DFT results

## Mg2TiSnO6 (R3, no. 146)
mBJ results
remark: doubtful
me*: 2.33 m0

## Li5PO (F-43m, no. 216)
r2SCAN meta-GGA results
me*: 0.21 m0